First-principles data

SiO2-covered Si(001), Si atom (bonded to 3 O at 1.61 to 1.62 Å and 1 Si at 2.40 Å; 0.1 Å into the Si from the interface) in a stack by PBEsol ΔSCF on HSE06 geometries (remark: atoms' shifts narrowly missed their lab check; one small model of the interface; the frozen core made Si's shifts 12% too large in test molecules) => Si 2p CLS vs. mean BE inside the Si 2.08 eV, initial-state contribution to the Si 2p core-level shift relative to the mean line inside the Si 0.91 eV, total minus initial-state Si 2p core-level shift (both relative to the mean line inside the Si) 1.17 eV